Calculated properties

Cl-doped GaN (P63mc, 6.25% of N sites substituted, 2.7×10²¹ cm⁻³), periodic dopants in charge state q = 0, undoped lattice parameters from r2SCAN, w/o SOC | r2SCAN meta-GGA (remark: not checked against measurements) | calculated band gap Eg of the undoped host 2.327 eV
Ge(100)-2×1 fully covered by H-Ge-Ge-H dimers, recoil ejection of Ge from the surface, Ge given 10.96 eV along the outward surface normal, 4 Ge-Ge bonds to the rest of the surface, Δz = 2.72 Å below the highest atom, 1.28 nm² cell, 0 K, single run | r²SCAN molecular dynamics | atomic-sphere-projected spin magnetic moment of the germanium at 268.82 fs into the trajectory 0.73 Bohr magnetons
4H-SiC, complex of a phosphorus substitutional on carbon and a phosphorus substitutional on silicon, 4H polytype, charge +1, spin 1/2, on the hexagonal site of C and the quasi-cubic site of Si, about Cs symmetry, nucleus: Si with 4 C at 1.88 to 1.90 Å, 2.78 Å from the atom with the most spin | r²SCAN on HSE06 geometries (remark: this charge is never the stable one; rough, as it's sensitive to the k-mesh; the isotropic part lacks core polarization) | A_iso(²⁹Si) -2.08 MHz | ²⁹Si anisotropic HFCC A_aniso (A∥ = A_iso + 2A_aniso) -1.17 MHz
wurtzite AlN in P63mc, Sr on Al's site, charge 0, spin 1/2, about Cs symmetry, nucleus: Al with 4 N at 1.87 to 1.90 Å, 4.48 Å from the atom with the most spin, mean of 2 alike | HSE06 hybrid DFT | ²⁷Al CQ -2.83 MHz | asymmetry parameter η 0.63 | Voronoi spin population of the atom 0.005 electrons | spin-up minus spin-down p occupation in the atom's PAW sphere 0.003 electrons | integrated d spin density inside the atomic PAW sphere 0.002 electrons
NH₂/OH/NH-terminated a-Si₂N₂O (1.7, 3.4 and 3.4 groups/nm², respectively), etch step (*N)(*O)2SiF + HF(g) + HF(g) → (*N)(*O)SiF2 + *OH + HF(g) (HF breaking the Si-O back bond, with a second HF as the proton's relay), initial Si coordination: F 1.59, O 1.62, O 1.62, N 1.70 Å, 1.62 Å bond broken, cell area 1.18 nm² | RPBE//r²SCAN+rVV10 (remark: not checked against measurements; one patch of a glass that a learned potential made; one site of one small amorphous model; the surface is metastable, as it has a lower form) | co-adsorption energy of the two reactant molecules (negative if bound) -0.85 eV
the reaction SiH2Cl2* → SiHCl2* + H* on Si-terminated CoSi2(111) precovered with 5.4 Co per nm², 1.12 nm² cell | harmonic transition-state theory on RPBE//rev-vdW-DF2 | log10 of the backward rate constant in site⁻¹ s⁻¹ at 300 °C and unit coverages 12.7 | log10 of the reaction probability per incident gas molecule at 300 °C 0.0
aqueous cleavage of the Si-O bond of Si(OSiH3)2(O⁻)-OSiH3 (a cluster model of SiO2 in an alkali) by H3PO4, 3 additional explicit H₂O, etchant at 1 mol L⁻¹, associative reaction path | ωB97M-V/C-PCM//B3LYP-D4 (remark: this method missed its lab check) | ΔG(separated reactants → reactant complex) at 25 °C -60.6 kJ/mol | free energy of the Si–O bond-forming transition state TS1 relative to the isolated reactants at 25 °C -29.7 kJ/mol | ΔGIM relative to the sum of the isolated reactants (adduct intermediate, T = 25 °C) -45.7 kJ/mol | relative Gibbs energy of TS2 (Si-O cleavage and H transfer, 25 °C, separated reactants = 0) -10.6 kJ/mol | Gibbs free energy change from the separated reactants to the product complex at 25 °C -54.6 kJ/mol
reaction MoH2Cp2* → MoH2(Cp)* + (Cp)* on Si-terminated Mo5Si3(110) | rev-vdW-DF2 (remark: this method puts whole depositions too far uphill) | energy of reaction with all species adsorbed separately -1.49 eV